Calculated properties

Within DFT-r2SCAN, a cobalt dopant on a rhodium site (CoRh) (site 1 of 3) in Sc2Ir3Rh3B4 (P2/m) (1 of 6 replaced) is found to have a N(E) within ~0.4 eV of EF of 0.367 states/eV per atom.

Within DFT-PBEsol, Pd5Zn (P-62m) is found to have a N(E) within ~0.4 eV of EF of 1.262 states/eV per atom.

Within HISS, an arsenic dopant on a vanadium site (As_{V}) in Cr3Si-type V3Ge (1 of 24 replaced) is found to have a N(E) within ~0.4 eV of EF of 0.461 states/eV per atom.

Within DFT-HSE06, a zinc dopant on a nickel site (ZnNi) (site 3 of 4) in Fe3Co2Ni7 (Pm) (1 of 14 replaced) is found to have a N(E) within ~0.4 eV of EF of 0.226 states/eV per atom, a DOS spin polarization near EF of -17.39 %, a M_tot per cell of 36.03 μB and a largest single-site spin moment (m_max) of 3.390 μB.

Within DFT-PBEsol, a neutral Al vacancy (9-fold site) in Y3Ru2Al9 (Immm) (42-atom cell) is found to have a N(E) within ~0.4 eV of EF of 0.476 states/eV per atom.

Within DFT-r2SCAN, neutral nitrogen in an interstitial position (N_{i}) in TiNb3C3 (R3m) (28-atom supercell) is found to have a N(E) within ~0.4 eV of EF of 0.323 states/eV per atom.

TaCo2 (Fd-3m) was studied in optB88-vdW, where its N(E) within ~0.4 eV of EF equals 1.405 states/eV per atom, its DOS spin polarization near EF equals -7.42 % and its largest single-site spin moment (m_max) equals 0.241 μB.

Pt substituting for Au (next to 2 Al, 7 Au and 1 Sr) in SrAu10Al2 (P-1) (1 in 20) was studied in MGGAC, where its N(E) within ~0.4 eV of EF equals 0.253 states/eV per atom.